{"formula": "Bi3AsTe6", "sg": "R3m", "xc": "hybrid DFT (HSE06)", "theoretical least direct gap [eV]": 0.48}
{"formula": "Ba2 O8 P2 Zn1", "sg": "P21/c, No. 14", "xc": "hybrid DFT (HSE06)", "theoretical least direct gap [eV]": 6.39, "theoretical band gap with spin-orbit coupling [eV]": 6.39}
{"formula": "In2 Se2 Te1", "sg": "Cc, No. 9", "xc": "hybrid DFT (HSE06)", "theoretical least direct gap [eV]": 0.92, "theoretical band gap with spin-orbit coupling [eV]": 0.86}
{"formula": "O10 Sn1 Ti4", "sg": "P-1, No. 2", "xc": "hybrid DFT (HSE06)", "theoretical least direct gap [eV]": 3.52, "theoretical band gap with spin-orbit coupling [eV]": 3.52, "density [g/cm³]": 4.87, "energy above competing phases [meV/atom]": 43}